Cs$_2$K$_2$OBr$_2$ [I4/mmm]; r²SCAN; volume 35.9 Å³ per atom
Sr2PtAl [R3m]; HISS; volume 34.4 Å³ per atom
Pt$_3$Au$_2$ [P$\bar{3}$m1], under biaxial strain of +3% in the (11$\bar{2}$0) plane; HSE; volume 16.6 Å³ per atom
Ge$_2$Pb$_7$C [R3m]; HSE; volume 32.7 Å³ per atom
FePd$_2$Rh [I$\bar{4}$m2], at 4 GPa; GGA-PBEsol; volume 13.5 Å³ per atom
La$_2$CCl$_2$ [P$\bar{3}$m1]; r2SCAN+D3(BJ); volume 26.1 Å³ per atom
VCu$_3$ [P4/mmm]; r²SCAN; volume 11.9 Å³ per atom
B3N2P [Imm2], -0.5% biaxial strain in the (100) plane; GFN1-xTB (tight binding); volume 7.7 Å³ per atom
Pt$_2$AgAu$_5$ [I4/mmm], uniaxial [110] strain of -3%; PET-OMAD-S (machine-learned potential); volume 16.3 Å³ per atom
ScZrMo4 [F-43m]; SCAN; volume 18.0 Å³ per atom
CaRuCuSi$_2$ [I$\bar{4}$m2]; r²SCAN; volume 16.3 Å³ per atom
HfZrS$_2$Te$_2$ [Cm], under biaxial strain of +2% in the (100) plane; HSE06+D3(BJ); volume 25.9 Å³ per atom
AlBN$_2$ [P3m1], at 10 GPa; TPSS; volume 8.0 Å³ per atom
Zr$_3$Si$_3$N$_8$ [R$\bar{3}$m]; vdW-DF3-opt2; volume 11.0 Å³ per atom
Au$_2$GeS$_3$ [Cmc2$_1$]; GGA-PBEsol; volume 24.0 Å³ per atom
Ag2ZnGeS3Te [Cm, #8]; optPBE-vdW; volume 24.4 Å³ per atom